Task: estimate the PBEsol+DMFT result for Ti6In2O (Fm-3m, no. 225).
Answer: long-time d-shell moment in the paramagnet (maximum over sites) 0.203 μB and maximum equal-time d-shell moment 1.665 μB

Q: What does PBEsol+DMFT give for ZrCoSi (Pnma, no. 62)?
A: The long-time d-shell moment in the paramagnet (maximum over sites) is 0.170 μB, the maximum equal-time d-shell moment is 1.414 μB and the QP mass enhancement is 1.214.

Task: estimate the PBEsol+DMFT result for BaSrNiF6 (P3m1, no. 156).
Answer: long-time d-shell moment in the paramagnet (maximum over sites) 1.928 μB and maximum equal-time d-shell moment 1.946 μB

Q: What does PBEsol+DMFT give for a (100) film of ZrVSb (about 8 Å thick (on the ordered crystal's own axes), with As for the outermost Sb)?
A: The long-time d-shell moment in the paramagnet (maximum over sites) is 0.921 μB, the maximum equal-time d-shell moment is 2.231 μB and the QP mass enhancement is 1.460.

Q: What does PBEsol+DMFT give for the (100) face of Rb2NaMnF6 (I4/mmm, no. 139) (t_film = 5.9 Å)?
A: The long-time d-shell moment in the paramagnet (maximum over sites) is 3.919 μB and the maximum equal-time d-shell moment is 3.968 μB.

Task: estimate the PBEsol+DMFT result for a Zn_Cu center in NaCuMnSe2 (Cm, no. 8) (1 of 6 replaced).
Answer: long-time d-shell moment in the paramagnet (maximum over sites) 4.759 μB and maximum equal-time d-shell moment 4.785 μB

Q: What does PBEsol+DMFT give for Ta3Nb2V2N7 (P3m1)?
A: The long-time d-shell moment in the paramagnet (maximum over sites) is 0.053 μB and the maximum equal-time d-shell moment is 1.686 μB.

Q: What does PBEsol+DMFT give for the (110) face of Z phase (NbCrN) (t_film = 4.2 Å)?
A: The long-time d-shell moment in the paramagnet (maximum over sites) is 0.260 μB, the maximum equal-time d-shell moment is 2.030 μB and the QP mass enhancement is 1.251.

Task: estimate the PBEsol+DMFT result for a Mn_Ti center (site 2 of 2) in La4Ti3O12 (R-3, no. 148) (1 of 6 replaced).
Answer: long-time d-shell moment in the paramagnet (maximum over sites) 2.933 μB and maximum equal-time d-shell moment 3.142 μB

Q: What does PBEsol+DMFT give for a Mn_Al^0 center in YMn2Al2C (P4/mmm, no. 123) (supercell of 24 atoms)?
A: The long-time d-shell moment in the paramagnet (maximum over sites) is 3.419 μB and the maximum equal-time d-shell moment is 3.610 μB.

Q: What does PBEsol+DMFT give for VNi3Se4 (P-43m, no. 215)?
A: The long-time d-shell moment in the paramagnet (maximum over sites) is 0.238 μB and the maximum equal-time d-shell moment is 1.835 μB.

Task: estimate the PBEsol+DMFT result for ZrTi3CrC5 (R3m, no. 160).
Answer: long-time d-shell moment in the paramagnet (maximum over sites) 0.692 μB and maximum equal-time d-shell moment 2.028 μB

Task: estimate the PBEsol+DMFT result for Pd substituting for Sn in chalcopyrite ZnSnP2 (I-42d) (1 in 8).
Answer: long-time d-shell moment in the paramagnet (maximum over sites) 0.050 μB and maximum equal-time d-shell moment 0.757 μB

Q: What does PBEsol+DMFT give for FeTeS (P2/m, no. 10)?
A: The long-time d-shell moment in the paramagnet (maximum over sites) is 0.614 μB, the maximum equal-time d-shell moment is 1.747 μB and the QP mass enhancement is 1.497.

Task: estimate the PBEsol+DMFT result for LaRuCo2 (R3m).
Answer: long-time d-shell moment in the paramagnet (maximum over sites) 0.842 μB, maximum equal-time d-shell moment 1.650 μB and QP mass enhancement 2.306

Task: estimate the PBEsol+DMFT result for ScNbSi (P4/nmm, no. 129).
Answer: long-time d-shell moment in the paramagnet (maximum over sites) 0.049 μB, maximum equal-time d-shell moment 1.722 μB and QP mass enhancement 1.036